Compound & Case & Functional & Remark & Result \\
\hline
aqueous equilibrium [ReO3(OH)(H2O)] + Cl⁻ + H⁺ ⇌ [ReO3Cl(H2O)2] & - & ωB97M-V/SMD//B3LYP-D4 with no outer waters and a literature proton hydration energy & not checked against measurements, and ωB97M-V/SMD's mean absolute error on binding constants is 8.1 log units & decimal logarithm of the equilibrium constant K at 25 °C -1.0; standard Gibbs free energy of reaction at 25 °C 5.5 kJ mol⁻¹ \\
cubic rocksalt (B1) Ga₀.₇₅Sc₀.₂₅N with 4.17% boron substitution on the cation sublattice & cell and ions relaxed to zero stress, single Ga₃₄Sc₁₂B₂N₄₈ SQS cell & r2SCAN & the same calculation in r2SCAN+rVV10 missed its lab check & ΔE relative to wurtzite 496.3 meV per formula unit \\